At the optB88-vdW//r²SCAN+rVV10 level, the reaction O-H* + MoO2Cl2 → O-MoO2Cl* + HCl at a full inhibitor layer of ethanol (bound by EtOH + OH* → C2H5O* + H2O; 4.5 per nm²), less one molecule per cell, on hydroxylated monoclinic ZrO2(-111), with 4.5 bridging OH per nm² (1.33 nm² cell) (remark: not checked against measurements; the separated products may be too high) shows a ΔE, separated reactants → separated products of -1.08 eV.
At the RPBE//rev-vdW-DF2 level, H loss from cyclic CCHCHCHCHCH* to cyclic CCCHCHCHCH* and adsorbed H on Al-terminated RuAl(100) (remark: not checked against measurements) shows a reaction energy for separately adsorbed reactants and products of 0.36 eV.
According to RPBE//rev-vdW-DF2, the reaction SiOH* → OH* + Si* on Si-terminated tetragonal MoSi2(112) (remark: not checked against measurements; the surface itself rearranges) has a reaction energy for separately adsorbed reactants and products of -0.59 eV.
According to r²SCAN+rVV10//rev-vdW-DF2, the reaction RuCl2(CO)3* + AlH2* → RuCl(CO)3* + AlH2Cl* on Ru(0001) (remark: this method puts whole depositions too far uphill) has a reaction energy for separately adsorbed reactants and products of -1.39 eV.
At the ωB97M-V//r²SCAN+rVV10 level, the ligand transfer F* + SiBr4 → Br* + SiFBr3, which hands Br to the added Al atom (originally bonded to 5 F) on α-AlF3(01-12) with one extra AlF3 formula unit (surface unit cell of 1.92 nm²) (remark: not checked against measurements; the product has a lower form) shows an E_rxn, isolated reactants to isolated products of 0.17 eV and an E_des(product) of 0.67 eV.
According to optB88-vdW//rev-vdW-DF2, the reaction CHCHCC* → CHCHC* + C* on Al-terminated Al3Ti(110) (remark: not checked against measurements) has a reaction energy for separately adsorbed reactants and products of 0.39 eV.
At the rev-vdW-DF2 level, the reaction HF* + O* → OH* + F* on Ir(211) (remark: not checked against measurements) shows a reaction energy for separately adsorbed reactants and products of -0.56 eV.
At the RPBE//r²SCAN+rVV10 level, the reaction H* + H* → H2(g) (recombinative desorption) at the two atoms of one dimer (Si-H and Si-H) on otherwise clean Si(001)-2×1 with one C atom at the nearest like top-layer site not bonded to the site (surface cell area 2.36 nm²) (remark: not checked against measurements) shows an energy of reaction to the separated products of 1.73 eV, a reaction energy to the adsorbed products, before desorption of 1.74 eV and an energy required to desorb the gaseous product of -0.01 eV.
According to RPBE//rev-vdW-DF2, the CH3C(O)CHC(CH2)O + O → CH2C(O)CHC(CH2)O + OH reaction with all species adsorbed on Ni(111) (remark: not checked against measurements) has a reaction energy for separately adsorbed reactants and products of 0.43 eV.
According to rev-vdW-DF2//r²SCAN+rVV10, the reaction O-H* + Ru(EtCp)(dmpd) → O-Ru(EtCp)* + Hdmpd (Ru(EtCp)(dmpd) = (2,4-dimethylpentadienyl)(ethylcyclopentadienyl)ruthenium) at a full inhibitor layer of bis(dimethylamino)dimethylsilane (bound by SiMe2(NMe2)2 + H* → SiC4H12N* + C2H7N; 0.7 per nm²) on methylated amorphous SiO2 with 2.8 Si-CH3/nm² and 1.4 OH/nm² (model of SiOCH) (1.45 nm² surface unit cell) (remark: not checked against measurements; one patch of a glass that a learned potential made; the slab may have a lower form) has a ΔE, separated reactants → adsorbed products of 0.30 eV and a ΔE, separated reactants → separated products of 1.94 eV.
According to RPBE//rev-vdW-DF2, the elementary step SiBr3I* → SiBr2I* + Br* on the Si-terminated (210) surface of TiSi (cell with b < c < a) (remark: not checked against measurements) has a reaction energy for separately adsorbed reactants and products of -1.51 eV.
According to optB88-vdW//rev-vdW-DF2, the reaction Al(C2H5)* → Al* + C2H5* on Al-terminated Al3Ta(110) (remark: this method puts whole depositions too far uphill) has a reaction energy for separately adsorbed reactants and products of -0.12 eV.
According to r²SCAN+rVV10//rev-vdW-DF2, the reaction WOF2* → WOF* + F* on W(110) (remark: this method puts whole depositions too far uphill) has a reaction energy for separately adsorbed reactants and products of -0.29 eV.
According to r²SCAN+rVV10//rev-vdW-DF2, the reaction TiCl3* → TiCl2* + Cl* on Si/Ti-terminated C54-TiSi2(131) (axes a < b < c) (remark: this method puts whole depositions too far uphill) has a reaction energy for separately adsorbed reactants and products of -0.11 eV.
According to r²SCAN+rVV10//rev-vdW-DF2, H loss from NH2NH* to give NHNH* and H* on the N-terminated (10-11) facet of epsilon-TaN (remark: not checked against measurements) has a reaction energy for separately adsorbed reactants and products of -1.73 eV.
According to RPBE//rev-vdW-DF2, the reaction of adsorbed Mo(NH2)F to form adsorbed Mo(HF)(NH) at the molybdenum/nitrogen-terminated (001) face of beta-phase Mo2N (remark: this method puts whole depositions too far uphill) has a reaction energy for separately adsorbed reactants and products of 2.08 eV.
According to optB88-vdW//r²SCAN+rVV10, the reaction RuCpEt(CO)2 → C9H9O2Ru* + H* (by C-H scission; RuCpEt(CO)2 = dicarbonyl(cyclopentadienyl)(ethyl)ruthenium) on clean (111) surface of platinum (1.07 nm² surface unit cell) (remark: not checked against measurements; its electronic state is in doubt) has a ΔE, separated reactants → adsorbed products of -1.96 eV.
At the rev-vdW-DF2 level, the reaction SiO* → O* + Si* on Si-terminated MnP-type RhSi(011) (axes b < a < c) (remark: not checked against measurements) shows a reaction energy for separately adsorbed reactants and products of 1.25 eV.
According to r²SCAN+rVV10, the reaction Si-CH3 + H2 → Si-H + CH4 of one molecule with one Si-CH3 bond in organosilicate glass (SiCOH) with two methyl groups to three Si (modelled as Si27C18O45H54) (mean over 3 typical bonds) (remark: this method missed its lab check on reaction energies; the glass is a bond-switching model) has an energy of reaction (referenced to the free gas and pristine glass, with the byproduct desorbed to the gas phase, negative when favorable) of -0.02 eV.
According to optB88-vdW//rev-vdW-DF2, the Si2H6(a) + Cl(a) → SiH3SiH2(a) + HCl(a) step at the silicon-terminated (011) plane of PtSi (indexed with b < a < c) (remark: not checked against measurements) has a reaction energy for separately adsorbed reactants and products of 0.60 eV.
According to RPBE//rev-vdW-DF2, the reaction SiCl2OC(CH3)(CHC(CH3)(O))* → SiClOC(CH3)(CHC(CH3)(O))* + Cl* on Ru/Si-terminated CsCl-type RuSi(110) (remark: not checked against measurements) has a reaction energy for separately adsorbed reactants and products of 0.65 eV.
According to optB88-vdW//rev-vdW-DF2, scission of surface-bound CH3N(C)CH into surface-bound CH3NCH and a carbon adatom on Rh(111) (remark: not checked against measurements) has a reaction energy for separately adsorbed reactants and products of -0.45 eV.
At the rev-vdW-DF2//r²SCAN+rVV10 level, the reaction [C6H6N]* + HfCl4 → Cl* + [C6H6N]HfCl3 at a full inhibitor layer of aniline (bound by aniline → C6H6N* + ½ H2; 4.3 per nm²), less one molecule per cell, on pristine (110) surface of NiAl (0.92 nm² surface unit cell) (remark: not checked against measurements) shows a ΔE, separated reactants → adsorbed products of -0.81 eV and a ΔE, separated reactants → separated products of 0.20 eV.
According to RPBE//rev-vdW-DF2, loss of one H from SiH3OC(CF3)(CHC(CF3)(O))* to form SiH2OC(CF3)(CHC(CF3)(O))* and H* on copper (111) (remark: not checked against measurements) has a reaction energy for separately adsorbed reactants and products of -1.15 eV.